*N$_{2}$H$_{4}$ → *NH$_{2}$NH + *H on C$_{2}$H$_{5}$*-precovered Ru(10-15), 5.9 C$_{2}$H$_{5}$* nm⁻², 1.35 nm² of surface per periodic cell by r2SCAN+rVV10//rev-vdW-DF2 (remark: the same calculation in rev-vdW-DF2 missed its lab check on clean surfaces' barriers; the layer has a lower arrangement that the search missed; the barrier may be too high, as the path starts above the reactants' lowest state; the search may have missed a lower arrangement of the layer; any barrier to entering the layer is left out) → energy of the transition state relative to the gas-phase reactant -0.43 eV